DFT results

| crystal | symmetry | method | C11 [GPa] | C12 [GPa] | C13 [GPa] | C22 [GPa] | C23 [GPa] | C33 [GPa] |
|---|---|---|---|---|---|---|---|---|
| Ba3Pd2Bi4 | C2/m | r²SCAN+rVV10 | 66.1 | 27.3 | 28.1 | 99.5 | 36.7 | 66.0 |